DFT results

compound, space group, case, functional, result
NbW3S2Se6, P3m1, biaxially strained by +2.4% in the (0001) plane, vdW-DF, density of states within about 0.4 eV of the Fermi level 0.226 states/eV per atom
Sc2O2Se, I4/mmm, 6 GPa, HSEsol, theoretical smallest direct gap 3.188 eV